Computed values

Q: What does HSE06 give for an osmium atom occupying a silicon lattice site in low quartz (SiO2) (charge +1, spin 1/2, about C2 symmetry, nucleus: Si with 4 O at 1.60 to 1.62 Å, 5.56 Å from the atom with the most spin, mean of 2 alike) (remark: the isotropic part lacks core polarization)?
A: The eigenvalue of A(²⁹Si) closest to zero is -0.17 MHz, the ²⁹Si hyperfine parameter A2 (principal values ordered by magnitude) is -0.20 MHz and the ²⁹Si HF tensor principal value Aii (largest in magnitude) is -0.53 MHz.

Q: What does HSE06 give for a complex of a hydrogen interstitial defect and a chlorine atom occupying a carbon lattice site in 4H-SiC (4H polytype, charge +1, spin 1/2, on the quasi-cubic site of C, about C1 symmetry, nucleus: Si with 3 C at 1.83 Å, 1 Cl at 2.51 Å and 2 Si at 2.61 to 2.62 Å, with the most spin) (remark: the isotropic part lacks core polarization)?
A: The eigenvalue of A(²⁹Si) closest to zero is -83.4 MHz, the ²⁹Si hyperfine parameter A2 (principal values ordered by magnitude) is -83.7 MHz and the ²⁹Si HF tensor principal value Aii (largest in magnitude) is -234 MHz.

Task: estimate the HSE06 result for a complex of a hydrogen interstitial defect and a hydrogen interstitial defect in sinoite (Si2N2O) (charge +1, spin 1/2, about C1 symmetry, nucleus: Si with 1 O at 1.61 Å and 3 N at 1.70 to 1.82 Å, 3.35 Å from the atom with the most spin) (remark: this charge is never the stable one; the isotropic part lacks core polarization).
Answer: eigenvalue of A(²⁹Si) closest to zero 1.33 MHz, ²⁹Si hyperfine parameter A2 (principal values ordered by magnitude) 2.35 MHz and ²⁹Si HF tensor principal value Aii (largest in magnitude) 2.49 MHz

Q: What does HSE06 give for a titanium interstitial defect in beta-Si3N4 (charge 0, spin 1, about Ci symmetry, nucleus: Si with 4 N at 1.73 to 1.74 Å, 3.47 Å from the atom with the most spin, mean of 2 alike, the higher in isotropic coupling's size of 2 such) (remark: this charge is never the stable one; the isotropic part lacks core polarization)?
A: The eigenvalue of A(²⁹Si) closest to zero is -11.5 MHz, the ²⁹Si hyperfine parameter A2 (principal values ordered by magnitude) is -12.2 MHz and the ²⁹Si HF tensor principal value Aii (largest in magnitude) is -13.2 MHz.

Q: What does HSE06 give for an iron interstitial defect in zinc blende SiGe (an ordered alloy, charge 0, spin 1, about Td symmetry, nucleus: Si with 4 Ge at 2.40 to 2.42 Å and 1 Fe at 2.42 Å, 2.42 Å from the atom with the most spin, mean of 4 alike) (remark: the isotropic part lacks core polarization)?
A: The eigenvalue of A(²⁹Si) closest to zero is 1.77 MHz, the ²⁹Si hyperfine parameter A2 (principal values ordered by magnitude) is 1.77 MHz and the ²⁹Si HF tensor principal value Aii (largest in magnitude) is 7.48 MHz.

Q: What does HSE06 give for a complex of a carbon interstitial defect and carbon at a substitutional site in c-Si (charge -1, spin 1/2, about C2v symmetry, nucleus: Si with 4 Si at 2.34 to 2.35 Å, 4.43 Å from the atom with the most spin, mean of 4 alike) (remark: the isotropic part lacks core polarization)?
A: The eigenvalue of A(²⁹Si) closest to zero is -5.44 MHz, the ²⁹Si hyperfine parameter A2 (principal values ordered by magnitude) is -5.61 MHz and the ²⁹Si HF tensor principal value Aii (largest in magnitude) is -9.55 MHz.